Calculated properties

* Y3ScO6 in R-3, #148, 600 K: r²SCAN frequency below which heat is carried (50%) 70 cm-1, frequency below which heat is carried (90%) 159 cm-1
* wurtsalt ZnZrN2, 300 K: r²SCAN frequency below which heat is carried (50%) 95 cm-1, frequency below which heat is carried (90%) 233 cm-1
* Mn2PtSe6 in C2/m, at 600 K: r²SCAN+rVV10 frequency below which heat is carried (50%) 51 cm-1, frequency below which heat is carried (90%) 103 cm-1
* tetragonal cupric chromite in I41/amd, #141, 300 K: r²SCAN+U frequency below which heat is carried (50%) 77 cm-1, frequency below which heat is carried (90%) 284 cm-1
* EuZrS3 in Pnma, #62, 300 K: r²SCAN frequency below which heat is carried (50%) 47 cm-1, frequency below which heat is carried (90%) 158 cm-1
* AlCrSnO6 in P42nm, #102, 600 K: r²SCAN+U frequency below which heat is carried (50%) 90 cm-1, frequency below which heat is carried (90%) 281 cm-1
* AgPtTeO6 in C2/c, at 300 K: r²SCAN frequency below which heat is carried (50%) 65 cm-1, frequency below which heat is carried (90%) 153 cm-1
* BSF in P21/m, #11, 600 K: r²SCAN+rVV10 frequency below which heat is carried (50%) 154 cm-1, frequency below which heat is carried (90%) 403 cm-1
* InAlSb2 in I-42d, at 600 K: r²SCAN+rVV10 frequency below which heat is carried (50%) 26 cm-1, frequency below which heat is carried (90%) 72 cm-1
* Bi2Hg3S2Cl8 in C2/m, #12, 300 K: r²SCAN+rVV10 frequency below which heat is carried (50%) 23 cm-1, frequency below which heat is carried (90%) 94 cm-1
* FePO4 in Cmcm, at 600 K: r²SCAN+U frequency below which heat is carried (50%) 92 cm-1, frequency below which heat is carried (90%) 277 cm-1
* ZnMn2SnO6 in R3, #146, 600 K: r²SCAN+U frequency below which heat is carried (50%) 64 cm-1, frequency below which heat is carried (90%) 159 cm-1
* CaSnV2O8 in C2/m, #12, 300 K: r²SCAN frequency below which heat is carried (50%) 59 cm-1, frequency below which heat is carried (90%) 214 cm-1
* high-temperature clinoenstatite (magnesium metasilicate), 300 K: r²SCAN frequency below which heat is carried (50%) 91 cm-1, frequency below which heat is carried (90%) 301 cm-1
* Mn3CrO8 in P63mc, #186, 600 K: r²SCAN+U frequency below which heat is carried (50%) 89 cm-1, frequency below which heat is carried (90%) 197 cm-1
* NaLiNb2Se4 in P-3m1, #164, 300 K: r²SCAN frequency below which heat is carried (50%) 90 cm-1, frequency below which heat is carried (90%) 131 cm-1
* BeSiAsP in I212121, #24, 300 K: r²SCAN frequency below which heat is carried (50%) 80 cm-1, frequency below which heat is carried (90%) 175 cm-1
* Ca2P2S6 in P21/c, #14, 600 K: r²SCAN frequency below which heat is carried (50%) 44 cm-1, frequency below which heat is carried (90%) 131 cm-1
* BaEu2PdO5 in P4/mbm, #127, 300 K: r²SCAN frequency below which heat is carried (50%) 57 cm-1, frequency below which heat is carried (90%) 249 cm-1
* CuIn5S8 in F-43m, at 300 K: r²SCAN frequency below which heat is carried (50%) 36 cm-1, frequency below which heat is carried (90%) 95 cm-1
* Ba3Ca3As4P2 in P-62m, #189, 300 K: r²SCAN+rVV10 frequency below which heat is carried (50%) 37 cm-1, frequency below which heat is carried (90%) 83 cm-1
* PrBr3 in P63/m, at 600 K: r²SCAN+rVV10 frequency below which heat is carried (50%) 43 cm-1, frequency below which heat is carried (90%) 122 cm-1
* CuAlCr4S8 in F-43m, #216, 300 K: r²SCAN frequency below which heat is carried (50%) 47 cm-1, frequency below which heat is carried (90%) 109 cm-1
* MgFeGeO4 in Imma, #74, 600 K: r²SCAN+U frequency below which heat is carried (50%) 89 cm-1, frequency below which heat is carried (90%) 221 cm-1